formula; symmetry; case; method; result
C10H8N6; P21; -; HSE06+D3; "min. H–1NN distance 1.075 angstrom; largest H–ligand distance in the first coordination shell 1.083 angstrom"
ordered SnS1.2Te0.8; P3m1; -1.6% biaxial strain parallel to (0001); r2SCAN+D3(BJ); εzz (z normal to the (0001) plane) 1.543 %
Al1 Hf2 Mg1 Ni4; P312; -; DFT-PBEsol; formation energy per atom -0.48 eV atom⁻¹
C1 In1 Sc2 Y1; P4/mmm; -; DFT-HSE06; formation energy per atom -0.77 eV atom⁻¹